Calculated properties

Compound, Space group, Case, Theory, Remark, Electron affinity [eV], lab value
CdSnPSb (11-20) surface, R3m, 4.4 Å thick, GGA-PBE, -, 4.16, -
InGaAlN₃ (001) surface, P2₁, 9.8 Å thick, r²SCAN, -, 4.30, -
γ-GaSe, -, "two-dimensional crystal, 1-layer slab", LDA, -, 4.21, GaSe (phase not stated): electron affinity = 3.35 eV
MoO3-II, P21/m, "sheet, 2 layers", rev-vdW-DF2, -, 6.99, MoO3 (Pnma): electron affinity = 6.4 eV
CaO (110) surface, -, 13.7 Å thick, r²SCAN, -, 1.10, CaO (Fm-3m): electron affinity = 1 eV
KNaTe (001) surface, Pnma, 14.1 Å thick, BLYP, -, 1.01, -
orthorhombic perovskite SrZrO₃ (001) surface, Pnma, 5.8 Å thick, r2SCAN+rVV10, -, 1.75, -
KCl, -, "(110) surface slab, thickness ≈ 9 Å, Cs substituted for the outermost K", GGA-PBEsol, -, 0.87, -
ordered Sn₀.₅Ge₀.₅Se₂, -, two-dimensional crystal, GGA-PBE, -, 5.57, -
Ga₂AlAs₃ (11-20) surface, P3m1, 8.1 Å thick, PBE+D3(BJ), -, 3.99, -
α-WO₃ (100) surface, P4/ncc, 7.9 Å thick, GGA-PBE, -, 6.73, WO3 (P21/c): electron affinity = 6.4 eV
Na₂ThF₆ (10-10) surface, P-62m, 10.4 Å thick, GGA-PBEsol, -, 1.38, -
InGaAlP₃ (010) surface, Imm2, 4.0 Å thick, r2SCAN+rVV10, -, 3.71, -
ordered W₀.₅Mo₀.₅O₃, Pm, "two-dimensional crystal, 1-layer slab", HSE06@PBE, doubtful, 7.18, -
ordered Na₀.₅Li₀.₅Cl (11-20) surface, R-3m, 11.3 Å thick, GGA-PBE, -, 1.68, -
CsI₃ (001) surface, Pnma, 15.7 Å thick, HSE06@PBE, -, 3.83, -